Simulation summary

Within r2SCAN+rVV10//rev-vdW-DF2, the reaction Ni(iPr-dad)2(g) + 1/3 Si3H8(g) → NiSi(s) + 2 iPr-dad(g) + 4/3 H2(g) (iPr-dad: 1,4-diisopropyl-1,4-diazabutadiene) (remark: this method missed its lab check, putting depositions too far uphill) is found to have an electronic reaction energy ΔE<sub>r</sub> of -0.29 eV, a Gibbs free energy change at 200 °C for gaseous reactants and products each at 1 bar of -1.92 eV, a Gibbs free energy change at 300 °C for gaseous reactants and products each at 1 bar of -2.23 eV and a Gibbs free energy change at 400 °C for gaseous reactants and products each at 1 bar of -2.54 eV.

the reaction HCl* → Cl* + H* on Si/Ti-terminated C54-TiSi2(131) (axes a < b < c) was studied in r2SCAN+rVV10//rev-vdW-DF2 (remark: the same calculation in rev-vdW-DF2 missed its lab check; no saddle, as the path falls straight to the products; a reactant or product has no intact minimum), where its apparent barrier along the proposed path, referenced to the gas-phase reactant equals -0.16 eV.